Simulation summary

crystal  system  theory  remark  result
clean monoclinic HfO2(-111) surface  ligand transfer O* + TaF5 → O-TaF4* + F*, which hands F to a top Hf atom (originally bonded to 6 O), in-plane supercell area: 1.31 nm2  HSE06-D3(BJ)//r²SCAN+rVV10  not checked against measurements  adsorption energy before reaction (negative if bound) -3.57 eV; energy of the product relative to the separated reactants -3.37 eV
bare wurtzite ZnO(10-10)  reaction Si2Cl6 → SiCl3* + SiCl3* (dissociative adsorption; SiCl3 = trichlorosilyl), 1.34 nm² cell  RPBE//r²SCAN+rVV10  not checked against measurements  adsorption energy before reaction (negative if bound) -0.12 eV; E(product) − E(separated reactants) -0.90 eV
bare Ge(111), with adatoms and rest atoms (2×2)  etch step PF3(g) → F (on 1 Ge) + PF2 (on 1 Ge) (PF3 breaking its P-F bond), lateral cell size: 1.66 nm²  rev-vdW-DF2//r²SCAN+rVV10  not checked against measurements  reactant adsorption energy (negative if bound) -0.29 eV; energy change on forming the product from the separated reactants 0.01 eV
Cl-covered Ge(001)-2×1  reaction AsH3(g) + Cl* → AsH2* + HCl(g) (exchange with a surface group; the two bonds swap partners) at a surface Sn atom next to Ge, 2.56 nm² cell  HSE06-D3(BJ)//r²SCAN+rVV10  not checked against measurements  adsorption energy before reaction (negative if bound) -0.28 eV; overall reaction energy, from separated reactants to separated products -0.22 eV; energy of reaction from isolated reactants to adsorbed products, before any product desorbs -0.31 eV; energy cost of desorbing the gaseous product from the surface 0.09 eV
Si(110), with one H on each top Si atom  etch step H2O2(g) → H2O (near the surface, with no covalent bond to it) + O (on the site's own Si and its neighbour Si), with the surface's Si-Si (the named bond) parted (the first reaction of H2O2 near the Si-Si chain bond of (*Si)(*SiH)Si(OH)2; once the site has reacted with 1 H2O), 1.25 nm² cell  rev-vdW-DF2//r²SCAN+rVV10  not checked against measurements  reactant adsorption energy (negative if bound) -0.57 eV; energy change on forming the product from the separated reactants -5.17 eV
α-cristobalite SiO2(101) surface with a single-silanol density of 4.9 nm⁻²  reaction O-Sb(OEt)2* + H2S → O-Sb(OEt)(SH)* + EtOH (co-reactant's ligand exchange; following O-H* + Sb(OEt)3 → O-Sb(OEt)2* + EtOH; the grafted Sb is bonded to one O of the surface), 1.63 nm² simulation cell  ωB97M-V//r²SCAN+rVV10  not checked against measurements  adsorption energy before reaction (negative if bound) -0.41 eV; overall reaction energy, from separated reactants to separated products 0.08 eV; energy of reaction from isolated reactants to adsorbed products, before any product desorbs 0.05 eV; energy cost of desorbing the gaseous product from the surface 0.03 eV
fluorinated bixbyite In2O3(111), with 3.4 F per nm²  ligand transfer F* + SOCl2 → Cl* + SOFCl, which hands Cl to a top In atom (originally bonded to 3 O and 3 F), 1.78 nm² cell  HSE06-D3(BJ)//r²SCAN+rVV10  not checked against measurements; the reagent may bind far more strongly at the surface's O  adsorption energy before reaction (negative if bound) -0.95 eV
hydroxyl-terminated β-Ga2O3(010), 5.8 terminal OH and 5.8 bridging OH per nm²  reaction O-GaEt2* + H2O2 → O-GaEt(OEt)* + H2O (oxidant's insertion; following O-H* + GaEt3 → O-GaEt2* + C2H6; the grafted Ga is bonded to one O and one OH of the surface), 1.37 nm² simulation cell  RPBE//r²SCAN+rVV10  not checked against measurements  adsorption energy before reaction (negative if bound) -0.18 eV; overall reaction energy, from separated reactants to separated products -3.72 eV; overall reaction energy at the best site found, separated reactants to separated products -3.74 eV; energy of reaction from isolated reactants to adsorbed products, before any product desorbs -3.94 eV; energy cost of desorbing the gaseous product from the surface 0.23 eV
ZrO2(-111) (monoclinic, fluorinated surface, 18.0 F/nm²)  ligand transfer F* + Al(C2H5)3 → C2H5* + AlF(C2H5)2, which hands C2H5 to a top Zr atom (originally bonded to 5 F and 3 O), in-plane supercell area: 1.33 nm2  RPBE//r²SCAN+rVV10  not checked against measurements; the starting site has a lower form; the surface is metastable, as it has a lower form  adsorption energy before reaction (negative if bound) 0.31 eV; net reaction energy including product desorption, relative to the separated reactants 0.38 eV; energy of reaction from the isolated reactants to the adsorbed products, without desorption -0.05 eV; desorption energy of the gaseous reaction product 0.43 eV
ZnF2(110) with one added ZnF2 unit  ligand transfer F* + AlCl(CH3)2 → Cl* + AlF(CH3)2, which hands Cl to the added Zn atom (originally bonded to 5 F), 1.65 nm² cell  r²SCAN+rVV10  not checked against measurements  adsorption energy before reaction (negative if bound) -2.45 eV; energy of reaction from the isolated reactants to the adsorbed products, without desorption -2.43 eV; overall reaction energy for the lowest-energy surface structure found, separated reactants to separated products -0.63 eV
clean GaAs (110) facet  reaction GeH4(g) → GeH3* + H* (dissociative adsorption; GeH3 goes to the Ga atom and H to the As atom) at two bonded surface atoms (bare Ga and bare As), 1.35 nm² simulation cell  r²SCAN+rVV10  not checked against measurements  adsorption energy before reaction (negative if bound) -0.37 eV; E(product) − E(separated reactants) -0.05 eV; reaction energy ΔE, separated reactants → product, at the most favorable site found -0.75 eV
β-ZrF4(100)  ligand transfer F* + TiBr4 → Br* + TiFBr3, which hands Br to a top Zr atom (originally bonded to 6 F), 1.54 nm² cell  r²SCAN+rVV10  not checked against measurements  adsorption energy before reaction (negative if bound) -0.91 eV; net reaction energy including product desorption, relative to the separated reactants 0.07 eV; energy of reaction from the isolated reactants to the adsorbed products, without desorption -0.83 eV; desorption energy of the gaseous reaction product 0.89 eV
bare Ag(111)  reaction AlMe3 → AlMe2* + Me* (dissociative adsorption), 1.15 nm² cell  r²SCAN+rVV10  not checked against measurements  adsorption energy before reaction (negative if bound) -0.92 eV; E(product) − E(separated reactants) -0.07 eV
dimer-reconstructed diamond(100)-(2×1) capped with one H per dimer atom  etch step (*C)2(*CH)CH + CH3(g) → (*C)2(*CH)C• + CH4(g) (CH3• taking H), lateral cell size: 1.01 nm²  HSE06-D3(BJ)//r²SCAN+rVV10  not checked against measurements  reactant adsorption energy (negative if bound) -0.13 eV; energy of the separated products relative to the separated reactants -0.10 eV; ΔE_rxn from isolated reactants to adsorbed products (before desorption) -0.26 eV; energy required to desorb the volatile reaction product 0.15 eV
(2×1) Si0.5Ge0.5(100) with one fluorine atom chemisorbed on each atom of the surface dimers  etch step (*Si)2SiF2 + F2(g) → (*Si)SiF3 + *SiF (F2 breaking the Si-Si back bond; once the site has reacted with 1 F2), target Si starting with two Si–F bonds (1.59, 1.59 Å) and two Si–Si bonds (2.33, 2.34 Å), 2.34 Å bond severed, in-plane cell area 1.22 nm²  rev-vdW-DF2//r²SCAN+rVV10  not checked against measurements; one random arrangement of the alloy  reactant adsorption energy (negative if bound) -0.14 eV; energy change on forming the product from the separated reactants -7.21 eV; ΔE_rxn (separated reactants → product, best site found) -7.34 eV
uncovered rutile TiO2(110)  reaction ZnEt2 → ZnEt* + Et* (dissociative adsorption), 1.15 nm² simulation cell  r²SCAN+rVV10  not checked against measurements; sensitive to the slab's thickness  adsorption energy before reaction (negative if bound) -1.03 eV; E(product) − E(separated reactants) -1.47 eV
ScF3(100) at its fivefold site  ligand transfer F* + BCl3 → Cl* + BFCl2, which hands Cl to a top Sc atom (originally bonded to 5 F; already with 2 Cl in place of as many F), 1.62 nm² cell  rev-vdW-DF2//r²SCAN+rVV10  not checked against measurements  adsorption energy before reaction (negative if bound) -1.00 eV
hydroxylated rutile SnO2(110) with 4.7 terminal OH and 4.7 bridging OH per nm²  reaction O-H* + GaCl3 → O-GaCl2* + HCl (first ligand exchange), 1.29 nm² simulation cell  rev-vdW-DF2//r²SCAN+rVV10  not checked against measurements; other bonds change too; sensitive to the slab's thickness  adsorption energy before reaction (negative if bound) -1.52 eV
NH2/NH-terminated β-Si3N4(0001) (6.0 NH2 nm⁻², 6.0 NH nm⁻²)  reaction N-H* + Mn(EtCp)2 → N-Mn(EtCp)* + EtCpH (first ligand exchange), 1.50 nm² simulation cell  RPBE//r²SCAN+rVV10  not checked against measurements; the gas's spin state is unsure  adsorption energy before reaction (negative if bound) -0.43 eV; overall reaction energy, from separated reactants to separated products 0.37 eV; overall reaction energy at the best site found, separated reactants to separated products 0.36 eV; energy of reaction from isolated reactants to adsorbed products, before any product desorbs 1.35 eV
bare α-Al2O3(0001)  reaction WCl5 → WCl4* + Cl* (dissociative adsorption), computational cell spanning 1.37 nm^2  HSE06-D3(BJ)//r²SCAN+rVV10  not checked against measurements; includes a rearrangement of the surface  reactant adsorption energy (negative if bound) -3.27 eV
hydroxylated hexagonal-phase La2O3 (0001) (OH coverage = 10.0 nm⁻²)  reaction O-TiCl3* + H2O → O-TiCl2(OH)* + HCl (co-reactant's ligand exchange; following O-H* + TiCl4 → O-TiCl3* + HCl; the grafted Ti is bonded to one O and two OH of the surface), 1.20 nm² simulation cell  RPBE//r²SCAN+rVV10  not checked against measurements  adsorption energy before reaction (negative if bound) -0.43 eV; overall reaction energy, from separated reactants to separated products 0.46 eV; energy of reaction from isolated reactants to adsorbed products, before any product desorbs 0.37 eV; energy cost of desorbing the gaseous product from the surface 0.09 eV
2×2 In adatom structure of clean InN(000-1)  reaction Ga(CH3)3(g) → Ga(CH3)2* + CH3* (dissociative adsorption; Ga(CH3)2 goes to the N rest atom and CH3 to the In adatom) at an adatom and the nearest rest atom (bare In and bare N), 1.30 nm² simulation cell  rev-vdW-DF2//r²SCAN+rVV10  not checked against measurements  adsorption energy before reaction (negative if bound) -1.82 eV; E(product) − E(separated reactants) -2.84 eV
otherwise H-terminated 3C-SiC(001)-(2×1) surface  reaction H(g) + CH3* → CH4(g) (abstraction by a radical) at a surface Si atom, H on an adjacent Si, 1.52 nm² surface cell  HSE06-D3(BJ)//r²SCAN+rVV10  not checked against measurements; the surface has already gained unpaired spins  adsorption energy before reaction (negative if bound) -0.58 eV
clean (11-20) GaN  reaction PH3(g) → PH2* + H* (dissociative adsorption; PH2 goes to the Ga atom and H to the N atom) at two bonded surface atoms (bare Ga and bare N), computational cell spanning 1.14 nm^2  HSE06-D3(BJ)//r²SCAN+rVV10  not checked against measurements  reactant adsorption energy (negative if bound) -1.07 eV; E(product) − E(separated reactants) -1.77 eV
α-AlF3(01-12) at its fivefold-coordinated site  ligand transfer F* + Al(C2H5)3 → C2H5* + AlF(C2H5)2, which hands C2H5 to a top Al atom (originally bonded to 5 F), in-plane supercell area: 1.92 nm2  ωB97M-V//r²SCAN+rVV10  not checked against measurements  adsorption energy before reaction (negative if bound) -2.23 eV; energy of reaction from the isolated reactants to the adsorbed products, without desorption -1.43 eV; overall reaction energy for the lowest-energy surface structure found, separated reactants to separated products 0.36 eV
amorphous AlOF (a-AlOF)  ligand transfer F* + AlH(CH3)2 → H* + AlF(CH3)2, which hands H to a top Al atom (originally bonded to 4 F and 2 O), in-plane supercell area: 1.39 nm2  r²SCAN+rVV10  not checked against measurements; one site of one small amorphous model; the starting site has a lower form  adsorption energy before reaction (negative if bound) -2.01 eV; energy of reaction from the isolated reactants to the adsorbed products, without desorption -1.66 eV; overall reaction energy for the lowest-energy surface structure found, separated reactants to separated products 0.06 eV